Calculated properties

crystal, space group, case, functional, result
cubic BaSi2, -, "point defect Mn_Si, site fraction 1/16", DFT-r2SCAN, a-axis lattice constant 6.761 Å; average bond length at the dopant site (3 nearest neighbors) 2.510 Å; relative change in mean atomic volume 0.917 %
monoclinic Ta3Mo8, "C2/m, No. 12", "point defect Nb_Ta (site 2 of 2), site fraction 1/9", DFT-r2SCAN, a-axis lattice constant 13.16 Å; cell parameter along the b axis 4.504 Å; cell parameter along the c axis 6.953 Å; average bond length at the dopant site (8 nearest neighbors) 2.779 Å; relative change in mean atomic volume 0.017 %
alpha-Mg2C3, -, "point defect Bi_Mg, site fraction 1/16", DFT-r2SCAN, a-axis lattice constant 5.328 Å; cell parameter along the b axis 6.479 Å; cell parameter along the c axis 3.774 Å; average bond length at the dopant site (5 nearest neighbors) 2.615 Å; relative change in mean atomic volume 3.961 %
cubic HfPdCuIn, "F-43m, No. 216", "point defect Au_Pd, site fraction 1/8", DFT-r2SCAN, a-axis lattice constant 6.471 Å; average bond length at the dopant site (8 nearest neighbors) 2.832 Å; relative change in mean atomic volume 0.622 %